First-principles data

crystal & space group & system & functional & remark & result \\
\hline
VPdS$_{2}$ & No. 187 & (11$\bar{2}$0) slab, 9.2 Å film & HSEsol & - & density of states within about 0.2 eV of the Fermi level 0.401 states/eV per atom \\
AuZn4Ga & P4/mmm & (110) surface, 7.3 Å film & HSE06 & doubtful & work function 4.39 eV \\